First-principles data

Experiment gives CrOCl (Pmmn) a formation enthalpy of -566.47 kJ/mol, or -1.957 eV/atom (298 K).
Task: estimate the revTPSS result for chromium(III) oxide chloride (CrOCl) (space group Pmmn, orthorhombic) (remark: it relaxed far from the starting structure).
Answer: formation energy per atom -1.65 eV atom⁻¹